Formula	Symmetry	Theory	Theoretical bandgap [eV]
KBaNb2O6	Fm-3m	DFT-r2SCAN	0.00
HgTaO3	C2/m	DFT-HSE06	3.78